With PBEsol, we obtain for tetragonal Al3 Co1 Ru2 (#123) a near-Fermi-level density of states (DOS, window half-width ≈ 0.2 eV) of 0.675 states/eV per atom, a modulus of rigidity (Hill average) of 113.9 GPa, an isotropic Young's modulus in the Voigt–Reuss–Hill (VRH) scheme of 289.1 GPa, an elastic constant C11 of 319.0 GPa, an elastic constant C12 of 148.7 GPa and an elastic constant C13 of 150.8 GPa.